We ran r²SCAN on an O atom (bonded to 2 In, 1 Ga and 1 Zn at 1.88 to 2.21 Å) in amorphous InGaZnO4 (cooled at 270 K/ps) (defect-free, quenched sample 8) (remark: such values missed their lab check; a learned potential made the glass) and found that its nuclear quadrupole coupling constant C_Q of ¹⁷O is -3.30 MHz and its EFG tensor asymmetry is 0.22.